Computed values

Al₂CuIr [P6̄m2]
functional: r²SCAN
calculated density: 9.292 g/cm^3
mean NN distance: 2.580 Å
cell parameter a: 2.828 Å
c: 7.991 Å
average Ir-site bond length (12 nearest neighbors): 2.704 Å

Ag₈Re [I4/mmm]
functional: r²SCAN
calculated density: 11.26 g/cm^3
mean NN distance: 2.876 Å
cell parameter a: 8.750 Å
c: 4.041 Å
average Ag-site bond length (12 nearest neighbors): 2.899 Å